orthorhombic Cs2PdF3Br in #38, biaxially strained by -0.75% in the (001) plane by HSE => longest distance from Pd to its first shell of neighbours 2.015 Å, strain normal to the (001) plane 0.945 %
monoclinic Sr2AgSn in #11 by r²SCAN => density 4.960 g/cm³, mean distance to the nearest neighbour 3.119 Å, lattice constant a 6.415 Å, lattice constant b 4.913 Å, lattice constant c 9.110 Å, β of the conventional cell 110.5 °
monoclinic ordered LaSi0.25Ge0.75 in #8 by LDA (remark: doubtful: it includes the strain energy of another functional's geometry) => energy of formation -0.81 eV/atom
tetragonal ordered Sr0.5Ca0.5Cu2O2 in #119 by HSE => lattice constant a 5.415 Å, lattice constant c 9.652 Å, density 5.233 g/cm³, mean distance to the nearest neighbour 1.949 Å, shortest distance from Ca to its first shell of neighbours 2.292 Å, longest distance from Ca to its first shell of neighbours 2.292 Å